Computed values

The point defect Sn_In in a sheet of BiInS3 (1 out of 7) was studied in DFT-PBEsol, where its substitution energy equals 0.7 eV.
Within MACE-MPA-0 (machine-learned potential), the point defect O_P (next to 2 Al and 2 Ga) in ordered Ga0.375Al0.625P [P3m1] (1 out of 16) is found to have a substitution energy of -2.0 eV.
Within PET-OMat-S (machine-learned potential), the point defect Pt_Os in B2 TiOs [Pm-3m] (1 out of 16) is found to have a substitution energy of 0.0 eV.
Within DFT-r2SCAN, the point defect W_Ta in TiTaAl4 [Amm2] (1 out of 6) (remark: doubtful: it includes the strain energy of another functional's geometry) is found to have a substitution energy of 0.9 eV.
The point defect La_Cd in ordered Cd0.5Zn0.5O [P3m1] (1 out of 9) was studied in SevenNet-0 (machine-learned potential), where its substitution energy equals -4.7 eV.
Al substituting for Ga in Li2AuGa [F-43m] (1 in 8) was studied in DFT-PBEsol, where its substitution energy equals 0.0 eV.
The point defect I_Cl in Ac2O2BrCl [P4mm] (1 out of 4) was studied in MACE-MPA-0 (machine-learned potential), where its substitution energy equals 1.3 eV.
Within DFT-PBE, Ga substituting for Ge (3-fold site) in SnGe2SeTe2 [P3m1] (1 in 8) is found to have a substitution energy of -0.1 eV.
Within DFT-PBEsol, Mn substituting for Mo in C15 ZrMo2 [Fd-3m] (1 in 16) is found to have a substitution energy of 0.1 eV.
The point defect Cd_Al (6-fold site) in delta-Pd2Al3 [P-3m1] (1 out of 18) was studied in DFT-r2SCAN, where its substitution energy equals 1.4 eV.
The point defect Si_Ga (site 1 of 2) in InGa2Al2As5 [Cm] (1 out of 6) was studied in PET-MAD-S 1.6 (machine-learned potential), where its substitution energy equals 0.9 eV.
The point defect Zr_Hf (next to 4 N and 2 O) in Hf5N5O2 [C2/m] (1 out of 15) was studied in DFT-r2SCAN (remark: doubtful: it includes the strain energy of another functional's geometry), where its substitution energy equals 0.2 eV.